First-principles data

Compound  Symmetry  Theory  Remark  Enthalpy of formation [eV per atom]
triclinic TaV3B4  No. 2  BEEF-vdW  doubtful: it includes the strain energy of another functional's geometry  -0.80
Hf4Ru3Zn  P4/mmm  DFT (r2SCAN)  -  -0.70
tetragonal Nb3MoRu2  No. 123  DFT (r2SCAN)  -  -0.26
rhombohedral Cs3Rb2AuBiSb  No. 160  DFT (r2SCAN)  -  -0.59
monoclinic Li2Sn3GeTe6  No. 12  PET-OMAD-S (machine-learned potential)  -  -0.41
Mn2GeAl  P4/mmm  DFT (PBEsol)  -  -0.13
rhombohedral Sn3Se5Te  No. 146  r2SCAN+rVV10  doubtful: it includes the strain energy of another functional's geometry  -0.40
tetragonal Li2CsICl2  No. 121  rMS-RPBEl  -  -1.66
tetragonal Mn4Co3Pt  No. 123  PET-OMat-S (machine-learned potential)  -  -0.13
tetragonal TaCr8  No. 139  PET-OMat-S (machine-learned potential)  -  0.04
tetragonal LaMnTiSn2  No. 119  DFT (LDA)  doubtful: it includes the strain energy of another functional's geometry  -0.29
trigonal InAl5N5Sb  No. 156  r2SCAN+rVV10  -  -1.33
monoclinic As2STe2  No. 10  rev-vdW-DF2  -  -0.04
Sc2Ni9Ga  P4/mmm  DFT (r2SCAN)  doubtful: it includes the strain energy of another functional's geometry  -0.34
stillwellite-type CaBPO5  -  DFT (r2SCAN)  -  -2.92
monoclinic W2S  No. 12  DFT (r2SCAN)  -  -0.06